Simulation summary

Formula, Space group, Case, experiment, Theory, Remark, Result
gamma-copper(I) iodide, -, -, "hole mass 1.4 m_e (from emission band temperature shift, exciton-electron collision emission)", r²SCAN, -, hole effective mass (harmonic mean over directions) 0.480 m₀
Ag2PbGeO4, Ama2, -, -, r²SCAN, -, hole effective mass (harmonic mean over directions) 2.496 m₀
BiPb2ScO6, Fm-3m, -, -, AM05, doubtful, hole effective mass (harmonic mean over directions) 1.544 m₀
Al3Ga3P4As2, Pmm2, -, -, r²SCAN, -, hole effective mass (harmonic mean over directions) 0.257 m₀
sphalerite (zinc sulfide), -, "uniaxially strained by +1.6% along [001], zero transverse strain", "unstrained ZnS (zincblende, F-43m): hole mass 0.59 m_e (300 K)", GGA-PBE, -, hole effective mass (harmonic mean over directions) 0.360 m₀; strain energy E_s 1.311 meV atom⁻¹; longitudinal stress in uniaxial tension (+) or compression (−) 1.512 GPa
HfZrTi2O8, C222, -3% uniaxial strain along [010], -, GGA-PBE, doubtful, hole effective mass (harmonic mean over directions) 2.313 m₀
orthorhombic silicon diselenide, -, "(001) biaxial strain, ε = -1.5%", -, rev-vdW-DF2, -, hole effective mass (harmonic mean over directions) 1.111 m₀
Hf2ZrPb3O9, Cmm2, -, -, mBJ, -, hole effective mass (harmonic mean over directions) 0.737 m₀